Calculated properties

trigonal Ge₃Si₃N₈ (space group P31c) (biaxially strained by +3% in the (0001) plane) was studied in PBEsol, where its calculated smallest direct gap equals 2.865 eV.